Computed values

## N at a subsurface interstitial site of Ru(10-11), N coverage 4.5 atoms/nm² (3 per cell), most weakly bound atom at its most stable subsurface site within 2.15 Å of the surface, the rest staying adsorbed
rev-vdW-DF2 results
height of N above the clean surface's top atoms: -0.43 Å
distance from N to the nearest Ru: 1.85 Å
distance from N to the nearest other N of the layer: 3.77 Å
Bader charge of N: -0.97 e

## atomic N on the Ti(0001) surface, 1.9 N atoms/nm², most stable site
rev-vdW-DF2 results
remark: magnetic, but relaxed without spin
height of N above the clean surface's top atoms: 0.27 Å
distance from N to the nearest Ti: 1.96 Å
Bader charge of N: -1.67 e

## atomic N on the Si-terminated TaSi2(10-12) surface, the most weakly bound atom of an adsorbed layer of 9.8 N atoms/nm² (10 per cell), with the others left on the surface, most stable site
rev-vdW-DF2 results
remark: the layer reconstructs the surface, and other reconstructions may be lower
height of N above the clean surface's top atoms: 0.59 Å
distance from N to the nearest Si: 1.68 Å
distance from N to the nearest Ta: 2.27 Å
distance from N to the nearest other N of the layer: 2.53 Å
Bader charge of N: -1.95 e

## interstitial nitrogen in the subsurface region of stepped Rh(211), adsorbate density 9.9 N nm⁻² (7/cell), lowest-energy position of the weakest-bound atom for depths from 2.15 to 4.3 Å, remaining adsorbates on the surface
rev-vdW-DF2 results
remark: metastable, as a structure with another adatom moved lies lower
height of N above the clean surface's top atoms: -2.93 Å
distance from N to the nearest Rh: 1.87 Å
distance from N to the nearest other N of the layer: 4.25 Å
Bader charge of N: -0.72 e

## N at a subsurface interstitial site of Pt(111), N coverage 10.6 atoms/nm² (5 per cell), most weakly bound atom at its most stable subsurface site within 2.15 Å of the surface, the rest staying adsorbed
rev-vdW-DF2 results
height of N above the clean surface's top atoms: -1.47 Å
distance from N to the nearest Pt: 1.93 Å
distance from N to the nearest other N of the layer: 3.35 Å
Bader charge of N: -0.63 e